DFT results

- titanium platinum lead silicide Ti$_{3}$Pt$_{3}$PbSi$_{2}$ in Imm2, orthorhombic: rev-vdW-DF2 formation energy from the elements -0.75 eV/atom
- MgCd2Zn2Te5 in Imm2: PET-OMat-S (machine-learned potential) formation energy from the elements -0.54 eV/atom
- MgNb$_{2}$Ni$_{3}$ intermetallic in P4/mmm, tetragonal: DFT-HSE06 formation energy from the elements -0.10 eV/atom
- CoNiGeSi$_{3}$ in R3m, rhombohedral: revTPSS (remark: doubtful: it includes the strain energy of another functional's geometry) formation energy from the elements -0.44 eV/atom
- ScGaAl2N4 in P4mm: DFT (LDA) (remark: doubtful: it includes the strain energy of another functional's geometry) formation energy from the elements -1.37 eV/atom
- zinc indium tin oxide ZnIn$_{2}$SnO$_{6}$ in R$\bar{3}$, rhombohedral: SCAN+rVV10 formation energy from the elements -1.76 eV/atom
- Mg4IrCu in I422: BEEF-vdW formation energy from the elements -0.27 eV/atom
- Ca3SnF2 in Cmcm: DFT-HSE06 formation energy from the elements -2.37 eV/atom